Calculated properties

r2SCAN gives substitutional S at the Σ5(210)[001] symmetric tilt grain boundary in fcc Cu (coverage of 1 S per 0.14 nm² of grain boundary, strained in tension perpendicular to the boundary at 0 K without Poisson contraction, 30-site bicrystal supercell with a smallest lateral dimension of 3.6 Å and boundaries separated by 12 Å) (remark: not checked against measurements; less sure, as a step didn't converge; the boundary with S gave way in part first, so it may depend much on the loading steps) a change in ideal tensile strength relative to the clean grain boundary of -28.8 %.

r2SCAN predicts that a Σ9 (221)[1$\bar{1}$0] symmetric tilt grain boundary in face-centred cubic Al with Cd replacing Al at the boundary (coverage of 1 Cd per 0.48 nm² of grain boundary, strained in tension perpendicular to the boundary at 0 K without Poisson contraction, 80-site bicrystal supercell with a smallest lateral dimension of 5.6 Å and boundaries separated by 14 Å) (remark: not checked against measurements; too small to tell from the scatter between runs) has a change in ideal tensile strength relative to the clean grain boundary of 3.0 %.